Simulation summary

- Au3Bi in Pmmn, (001) surface, 12.3 Å film: PBE mean NN distance 2.896 angstrom, z_max − z_min of the slab's atomic positions 10.46 angstrom, min. internuclear distance 2.836 angstrom